[HSE06 on r2SCAN geometries] AlAs in F-43m, no. 216, stretched along [111] with all other stress components relaxed to a constant 8 GPa hydrostatic pressure, stress and strain in excess of their hydrostatic values (remark: on a coarse k-mesh that may miss the band edges): bandgap at the r2SCAN peak stress = 0.00 eV
[r2SCAN meta-GGA] Al2O3 in R-3c, no. 167, brittle cleavage on a (01-12) plane containing an interstitial hydrogen layer, corundum-type structure, 2.05 H per nm² or 1 per 2 primitive cells of the plane, neutral cell, cut between atomic planes 1.35 Å apart, with O outermost on both sides (remark: on a k-mesh that may miss the band edges): theoretical band-gap energy at an unrelaxed cleavage opening of 0.25 Å = 3.03 eV, theoretical band-gap energy at an unrelaxed cleavage opening of 0.4 Å = 2.89 eV, theoretical band-gap energy at an unrelaxed cleavage opening of 0.45 Å = 2.84 eV, theoretical band-gap energy at an unrelaxed cleavage opening of 0.65 Å = 2.65 eV, theoretical band-gap energy at an unrelaxed cleavage opening of 0.9 Å = 2.44 eV, theoretical band-gap energy at an unrelaxed cleavage opening of 1.4 Å = 2.18 eV
[r2SCAN meta-GGA] Ge in P63/mmc, no. 194, hexagonal-diamond structure, in tension along [10-10], other stresses relaxed (remark: on a k-mesh that may miss the band edges): theoretical E_g at 12.5% strain in tension = 0.00 eV, theoretical E_g at 15% strain in tension = 0.00 eV, theoretical E_g at 17.5% strain in tension = 0.00 eV, theoretical E_g at 20% strain in tension = 0.00 eV, theoretical E_g at 22.5% strain in tension = 0.00 eV, theoretical E_g at 25% strain in tension = 0.00 eV
[HSE06 on r2SCAN geometries] GaP in F-43m, no. 216, under (111)[11-2] shear, all other stress components relaxed (remark: on a coarse k-mesh that may miss the band edges): bandgap at the r2SCAN peak stress = 0.00 eV
[r2SCAN meta-GGA] SnO2 in P42/mnm, no. 136, cleavage fracture on (110) planes, rutile structure, cleaved between atomic layers 0.75 Å apart, both surfaces O-terminated (remark: on a k-mesh that may miss the band edges): theoretical band-gap energy at an unrelaxed cleavage opening of 1.4 Å = 0.62 eV, theoretical band-gap energy at an unrelaxed cleavage opening of 1.9 Å = 0.56 eV, theoretical band-gap energy at an unrelaxed cleavage opening of 2.6 Å = 0.59 eV, theoretical band-gap energy at an unrelaxed cleavage opening of 3.6 Å = 0.63 eV
[r2SCAN meta-GGA] SiO2 in P41212, cleavage on the (001) plane, α-cristobalite structure, cut between atomic planes 0.79 Å apart, with O outermost on both sides (remark: on a k-mesh that may miss the band edges): theoretical band-gap energy at an unrelaxed cleavage opening of 0.15 Å = 6.26 eV, theoretical band-gap energy at an unrelaxed cleavage opening of 0.3 Å = 6.00 eV, theoretical band-gap energy at an unrelaxed cleavage opening of 0.45 Å = 5.57 eV, theoretical band-gap energy at an unrelaxed cleavage opening of 0.6 Å = 5.02 eV, theoretical band-gap energy at an unrelaxed cleavage opening of 0.8 Å = 4.26 eV, theoretical band-gap energy at an unrelaxed cleavage opening of 1.05 Å = 3.44 eV
[PBEsol on rescaled r2SCAN geometries] Cu2Al3 in P-3m1, no. 164, free-standing [0001] NW (diameter 0.61 nm), 10 atoms per unit cell, composition Al6Cu4 (remark: partly reconstructed from the ideal cut): theoretical energy gap = 0.23 eV
[r2SCAN meta-GGA] LiTaO3 in R3c, no. 161, cleavage fracture on (11-20) planes, LiNbO3-type structure, corrugated cut with sides interlocking by 0.72 Å, O outermost on both sides (remark: on a k-mesh that may miss the band edges): theoretical band-gap energy at an unrelaxed cleavage opening of 1.4 Å = 2.38 eV, theoretical band-gap energy at an unrelaxed cleavage opening of 1.9 Å = 2.38 eV, theoretical band-gap energy at an unrelaxed cleavage opening of 2.6 Å = 2.23 eV, theoretical band-gap energy at an unrelaxed cleavage opening of 3.6 Å = 2.15 eV
[HSE06 on r2SCAN geometries] TiO2 in P42/mnm, no. 136, rutile-type, tension parallel to [001] (other stress components fully relaxed) (remark: past the first instability in r2SCAN; on a coarse k-mesh that may miss the band edges): bandgap at the r2SCAN peak stress = 2.79 eV